Simulation summary

* Pb<sub>3</sub>S<sub>4</sub>Sn (Cmmm, orthorhombic): GGA-PBEsol ΔH<sub>f</sub> -0.52 eV atom⁻¹
* CHfN<sub>2</sub>Zr<sub>2</sub> (P3m1, trigonal): r²SCAN ΔH<sub>f</sub> -1.74 eV atom⁻¹
* MoReS4 (P-6m2): DFT-LDA (remark: doubtful: it includes the strain energy of another functional's geometry) ΔH<sub>f</sub> -0.77 eV atom⁻¹
* AsNiSe<sub>3</sub> (C2/m, monoclinic): PBE+D2 (remark: doubtful: it includes the strain energy of another functional's geometry) ΔH<sub>f</sub> -0.08 eV atom⁻¹
* Ge<sub>3</sub>S<sub>5</sub>Se (P3m1, trigonal): GGA-PBE (remark: doubtful: it includes the strain energy of another functional's geometry) ΔH<sub>f</sub> -0.17 eV atom⁻¹
* Cu<sub>3</sub>GaMn<sub>2</sub> (P6<sub>3</sub>/mmc, hexagonal): GGA-PBE ΔH<sub>f</sub> 0.00 eV atom⁻¹
* Ge<sub>2</sub>O<sub>5</sub>W (C2/m, monoclinic): GGA-PBEsol ΔH<sub>f</sub> -1.60 eV atom⁻¹
* B<sub>2</sub>EuO<sub>6</sub>Ti (R-3, rhombohedral): PBE+U ΔH<sub>f</sub> -3.21 eV atom⁻¹